Q: What does r²SCAN+rVV10 give for MnS2 (P-3m1) (at 300 K)?
A: The lattice thermal conductivity (a) is 59 W/(m K), the lattice thermal conductivity (b) is 59 W/(m K) and the lattice thermal conductivity (c) is 3.2 W/(m K).

Q: What does r²SCAN+rVV10 give for BaSrCa₂Te₄ (P2/m, no. 10) (at T = 300 K)?
A: The lattice thermal conductivity (a) is 4.7 W/(m K), the lattice thermal conductivity (b) is 4.9 W/(m K) and the lattice thermal conductivity (c) is 4.9 W/(m K).

Q: What does DFT (r2SCAN) give for monoclinic Lu₂O₃ (at T = 600 K)?
A: The lattice thermal conductivity is 2.6 W/(m K), the isotopically pure lattice thermal conductivity is 2.6 W/(m K), the lattice thermal conductivity in 100 nm grains is 2.2 W/(m K), the lattice thermal diffusivity is 0.86 mm²/s, the isochoric heat capacity is 3.04 MJ/(m³ K) and the heat capacity weighted anharmonic linewidth percent of frequency is 6.6.

Q: What does r²SCAN+rVV10 give for K2S3 (Cmc21) (at 300 K)?
A: The lattice thermal conductivity (a) is 1.3 W/(m K), the lattice thermal conductivity (b) is 1.2 W/(m K) and the lattice thermal conductivity (c) is 1.0 W/(m K).